Calculations on the isolated neutral Pd–Xe diatomic system (energies in the center-of-mass system, collision at zero impact parameter, lowest state found) with scalar-relativistic Hartree-Fock (remark: not checked against measurements) yield a closest-approach distance at 1000 eV of 0.727 Å and a closest-approach distance at 3000 eV of 0.524 Å.

With scalar-relativistic CCSD(T), we obtain for the isolated neutral Cs–Pb diatomic system (energies in the center-of-mass system, collision at zero impact parameter, lowest state found) (remark: not checked against measurements) a closest-approach distance at 300 eV of 1.066 Å, a closest-approach distance at 1000 eV of 0.797 Å and a closest-approach distance at 3000 eV of 0.582 Å.

With scalar-relativistic CCSD(T), we obtain for the isolated neutral Tc–Ru diatomic system (energies in the center-of-mass system, collision at zero impact parameter, lowest state found) (remark: not checked against measurements) a closest-approach distance at 3000 eV of 0.4845 Å.

With scalar-relativistic PBE0, we obtain for the isolated neutral Br–Rh diatomic system (energies in the center-of-mass system, collision at zero impact parameter, lowest state found) (remark: not checked against measurements) a closest-approach distance at 1 eV of 1.793 Å, a closest-approach distance at 3 eV of 1.718 Å, a closest-approach distance at 10 eV of 1.565 Å, a closest-approach distance at 30 eV of 1.367 Å, a closest-approach distance at 100 eV of 1.120 Å and a closest-approach distance at 300 eV of 0.892 Å.

With scalar-relativistic Hartree-Fock, we obtain for the isolated neutral Na–Sc diatomic system (energies in the center-of-mass system, collision at zero impact parameter, lowest state found) (remark: not checked against measurements) a closest-approach distance at 1000 eV of 0.4098 Å and a closest-approach distance at 3000 eV of 0.2506 Å.

With scalar-relativistic PBE0, we obtain for the isolated neutral Se–Pb diatomic system (energies in the center-of-mass system, collision at zero impact parameter, lowest state found) (remark: not checked against measurements; lacks spin-orbit coupling, which matters here) a closest-approach distance at 1 eV of 1.872 Å, a closest-approach distance at 3 eV of 1.811 Å, a closest-approach distance at 10 eV of 1.668 Å, a closest-approach distance at 30 eV of 1.464 Å and a closest-approach distance at 100 eV of 1.194 Å.

Calculations on an isolated pair of neutral H and Pd atoms (lowest electronic state found, head-on collision, by centre-of-mass energy) with scalar-relativistic LDA (remark: not checked against measurements) yield a closest-approach distance at 1000 eV of 0.1922 Å and a closest-approach distance at 3000 eV of 0.1032 Å.

With scalar-relativistic MP2, we obtain for the isolated neutral P–Fe diatomic system (energies in the center-of-mass system, collision at zero impact parameter, lowest state found) (remark: not checked against measurements) a closest-approach distance at 1 eV of 1.601 Å, a closest-approach distance at 3 eV of 1.534 Å, a closest-approach distance at 100 eV of 0.882 Å, a closest-approach distance at 300 eV of 0.680 Å, a closest-approach distance at 1000 eV of 0.4598 Å and a closest-approach distance at 3000 eV of 0.3047 Å.

Calculations on the isolated neutral C–Tl diatomic system (energies in the center-of-mass system, collision at zero impact parameter, lowest state found) with scalar-relativistic Hartree-Fock (remark: not checked against measurements) yield a closest-approach distance at 300 eV of 0.673 Å, a closest-approach distance at 1000 eV of 0.4614 Å and a closest-approach distance at 3000 eV of 0.3053 Å.

With scalar-relativistic PBE0, we obtain for the isolated neutral Fe–Pt diatomic system (energies in the center-of-mass system, collision at zero impact parameter, lowest state found) (remark: not checked against measurements) a closest-approach distance at 300 eV of 0.859 Å, a closest-approach distance at 1000 eV of 0.648 Å and a closest-approach distance at 3000 eV of 0.4714 Å.

With scalar-relativistic MP2, we obtain for an isolated pair of neutral Hf and Pb atoms (lowest electronic state found, head-on collision, by centre-of-mass energy) (remark: not checked against measurements) a closest-approach distance at 300 eV of 1.024 Å.

With scalar-relativistic LDA, we obtain for the isolated neutral P–La diatomic system (energies in the center-of-mass system, collision at zero impact parameter, lowest state found) (remark: not checked against measurements) a closest-approach distance at 1 eV of 1.771 Å, a closest-approach distance at 3 eV of 1.714 Å, a closest-approach distance at 10 eV of 1.578 Å, a closest-approach distance at 30 eV of 1.381 Å, a closest-approach distance at 100 eV of 1.104 Å and a closest-approach distance at 300 eV of 0.819 Å.

With scalar-relativistic PBE0, we obtain for the isolated neutral Be–Pd diatomic system (energies in the center-of-mass system, collision at zero impact parameter, lowest state found) (remark: not checked against measurements) a closest-approach distance at 1000 eV of 0.3578 Å and a closest-approach distance at 3000 eV of 0.2207 Å.

Calculations on the isolated neutral Ge–Lu diatomic system (energies in the center-of-mass system, collision at zero impact parameter, lowest state found) with scalar-relativistic r2SCAN (remark: not checked against measurements) yield a closest-approach distance at 1000 eV of 0.660 Å and a closest-approach distance at 3000 eV of 0.4834 Å.

With scalar-relativistic ωB97M-V, we obtain for the isolated neutral Ni–Xe diatomic system (energies in the center-of-mass system, collision at zero impact parameter, lowest state found) (remark: not checked against measurements) a closest-approach distance at 1000 eV of 0.633 Å and a closest-approach distance at 3000 eV of 0.4545 Å.

Calculations on the isolated neutral Mn–As diatomic system (energies in the center-of-mass system, collision at zero impact parameter, lowest state found) with scalar-relativistic CCSD(T) (remark: not checked against measurements; less sure, as one determinant describes the pair poorly) yield a closest-approach distance at 30 eV of 1.284 Å and a closest-approach distance at 100 eV of 1.014 Å.

Calculations on the isolated neutral La–Bi diatomic system (energies in the center-of-mass system, collision at zero impact parameter, lowest state found) with scalar-relativistic MP2 (remark: not checked against measurements; lacks spin-orbit coupling, which matters here) yield a closest-approach distance at 1 eV of 2.252 Å, a closest-approach distance at 3 eV of 2.159 Å, a closest-approach distance at 10 eV of 1.956 Å, a closest-approach distance at 30 eV of 1.693 Å and a closest-approach distance at 100 eV of 1.358 Å.

Calculations on an isolated pair of neutral As and Bi atoms (lowest electronic state found, head-on collision, by centre-of-mass energy) with scalar-relativistic CCSD(T) (remark: not checked against measurements) yield a closest-approach distance at 300 eV of 0.951 Å.

Calculations on an isolated neutral Na–Na atom pair (energies in the center-of-mass system, collision at zero impact parameter, lowest state found) with scalar-relativistic ωB97M-V (remark: not checked against measurements) yield a closest-approach distance at 1 eV of 1.837 Å, a closest-approach distance at 3 eV of 1.562 Å, a closest-approach distance at 10 eV of 1.264 Å, a closest-approach distance at 30 eV of 1.027 Å, a closest-approach distance at 100 eV of 0.782 Å and a closest-approach distance at 300 eV of 0.517 Å.

With scalar-relativistic Hartree-Fock, we obtain for an isolated pair of neutral Pd and In atoms (lowest electronic state found, head-on collision, by centre-of-mass energy) (remark: not checked against measurements) a closest-approach distance at 1000 eV of 0.710 Å and a closest-approach distance at 3000 eV of 0.512 Å.

Calculations on the isolated neutral Pd–Sn diatomic system (energies in the center-of-mass system, collision at zero impact parameter, lowest state found) with scalar-relativistic MP2 (remark: not checked against measurements) yield a closest-approach distance at 1 eV of 1.877 Å, a closest-approach distance at 3 eV of 1.810 Å, a closest-approach distance at 10 eV of 1.665 Å, a closest-approach distance at 30 eV of 1.473 Å, a closest-approach distance at 100 eV of 1.218 Å and a closest-approach distance at 300 eV of 0.965 Å.

With scalar-relativistic r2SCAN, we obtain for the isolated neutral Sc–Re diatomic system (energies in the center-of-mass system, collision at zero impact parameter, lowest state found) (remark: not checked against measurements) a closest-approach distance at 300 eV of 0.839 Å, a closest-approach distance at 1000 eV of 0.620 Å and a closest-approach distance at 3000 eV of 0.4424 Å.

Calculations on an isolated pair of neutral V and Cu atoms (lowest electronic state found, head-on collision, by centre-of-mass energy) with scalar-relativistic PBE0 (remark: not checked against measurements) yield a closest-approach distance at 1 eV of 1.782 Å, a closest-approach distance at 3 eV of 1.641 Å, a closest-approach distance at 10 eV of 1.411 Å, a closest-approach distance at 30 eV of 1.182 Å, a closest-approach distance at 100 eV of 0.934 Å and a closest-approach distance at 300 eV of 0.715 Å.

Calculations on an isolated pair of neutral Li and Ge atoms (lowest electronic state found, head-on collision, by centre-of-mass energy) with scalar-relativistic Hartree-Fock (remark: not checked against measurements) yield a closest-approach distance at 1000 eV of 0.2718 Å and a closest-approach distance at 3000 eV of 0.1616 Å.